formula & space group & system & theory & remark & result & experiment \\
\hline
InGa$_{2}$AlP$_{4}$ & Cm, #8 & - & DFT-r2SCAN & without LO-TO splitting & top optical phonon 433 cm⁻¹ & - \\
Sc$_{2}$AlN$_{3}$ & C2/m, #12 & strained +2.25% in shear between [010] and [100] & DFT-HSE06 & - & mean distance to the nearest neighbour 2.104 Å; shortest distance from Al to its first shell of neighbours 2.062 Å; longest distance from Al to its first shell of neighbours 2.231 Å & - \\
stannite Cu$_{2}$HgGeS$_{4}$ & I-42m, #121 & uniaxially strained by -0.75% along [110] & TASK & - & calculated smallest direct gap 0.749 eV & unstrained Cu2HgGeS4 (high-temperature orthorhombic, Pmn21): band gap = 1.6 eV \\
Zn$_{2}$SeTe & P3m1, #156 & - & GAM & without LO-TO splitting & top optical phonon 205 cm⁻¹ & - \\
tetragonal Cd4SSeTe2 & P-42m, tetragonal & strained +6.75% in shear between [001] and [100] & Stillinger-Weber (force field) & - & lowest optical phonon at the zone centre (negative if imaginary) 77.67 cm⁻¹ & - \\
Cu$_{2}$CdSnTeS$_{3}$ & Cm, #8 & - & r2SCAN+D3(BJ) & - & energy of formation -0.47 eV per atom & - \\
CuInGa$_{4}$Te$_{8}$ & P-42m, #111 & - & PET-OMAD-S (machine-learned potential) & - & lowest optical phonon at the zone centre (negative if imaginary) 40.55 cm⁻¹; mean lattice thermal conductivity at 300 K 2.701 W/(m K); lattice thermal conductivity across the c axis at 300 K 3.065 W/(m K); lattice thermal conductivity along the c axis at 300 K 1.972 W/(m K); mean lattice thermal conductivity at 300 K with a single isotope of each element 2.736 W/(m K) & - \\
Fe$_{4}$Al$_{3}$ & I4/mmm, #139 & uniaxially strained by +3% along [001] & DFT-HSE06 & - & density of states within about 0.2 eV of the Fermi level 0.265 states/eV per atom; spin polarisation near the Fermi level -19.15 %; largest spin moment on one atom 3.025 μB; energy relative to the unstrained cell 4.257 meV/atom; uniaxial stress, positive in tension 3.239 GPa & - \\
SrCaS$_{2}$O$_{8}$ & P-3m1, #164 & - & DFT-PBEsol & - & volume 14.7 Å³ per atom & - \\
Al$_{2}$BAs$_{3}$ & I-4m2, #119 & - & DFT-r2SCAN & without LO-TO splitting & top optical phonon 590 cm⁻¹ & - \\
SrCu$_{2}$ & P6/mmm, #191 & at the lattice parameters of SrZn$_{2}$ & DFT-r2SCAN & - & density of states within about 0.2 eV of the Fermi level 0.379 states/eV per atom; mean Fermi velocity 7.319 10⁵ m/s; Drude plasma energy (mean over directions) 5.059 eV; Drude plasma energy (in the basal plane) 5.463 eV; Drude plasma energy (along c) 4.134 eV; resistivity times mean free path, ρλ (mean over directions) 15.86 10⁻¹⁶ Ω m² & - \\
CsAcSe$_{2}$ & P6$_{3}$/mmc, #194 & biaxially strained by +0.8% in the (11-20) plane & MACE-MPA-0 (machine-learned potential) & - & volume 40.1 Å³ per atom & - \\
BSi2As & I-42d & +1% biaxial strain in the (100) plane, other dimensions held & DFT-PBEsol & without LO-TO splitting & top optical phonon 723 cm⁻¹ & - \\
Ba$_{3}$Ti$_{2}$Te$_{6}$ & I4/mmm, #139 & - & MS-B86bl & - & density of states within about 0.4 eV of the Fermi level 0.619 states/eV per atom; spin polarisation near the Fermi level 84.90 %; largest spin moment on one atom 0.851 μB & - \\
CoNiW2As4 & P-3m1 & on the lattice of CoNiW2P4 & DFT-PBEsol & - & density of states within about 0.2 eV of the Fermi level 0.292 states/eV per atom & - \\
Ba$_{2}$AuP & R-3m, #166 & - & DFT-PBEsol & - & calculated smallest direct gap 0.607 eV & - \\
Sc$_{4}$AsS$_{3}$ & I4/mmm, #139 & - & DFT-PBEsol & - & bulk modulus 105 GPa & - \\
CoPd5 & P-62m & - & r2SCAN+rVV10 & - & net moment 0.65 μB per atom & - \\
Sr$_{3}$VAsO$_{8}$ & R3m, #160 & - & r2SCAN+D3(BJ)-ATM & - & lowest optical phonon at the zone centre (negative if imaginary) -52.03 cm⁻¹; mean electronic relative permittivity 3.388; long-wavelength refractive index (mean over directions) 1.841; birefringence (extraordinary less ordinary index) 0.015 & - \\
Ca2RuRhN2 & Pmmm & - & optB88-vdW & - & density of states within about 0.4 eV of the Fermi level 0.496 states/eV per atom & - \\
Ti$_{3}$CoIr$_{2}$Al$_{6}$ & Cmmm, #65 & at a pressure of 10 GPa & DFT-r2SCAN & - & lowest optical phonon at the zone centre (negative if imaginary) 116.8 cm⁻¹ & - \\
TiWCu & I4mm, #107 & - & vdW-DF2 & - & energy of formation 0.21 eV per atom & - \\
MoZr2C3 & P3m1 & - & PET-OMat-S (machine-learned potential) & - & bulk modulus 157 GPa & - \\
NaO & Immm, #71 & - & HSE06@PBE & - & calculated band gap 3.95 eV & - \\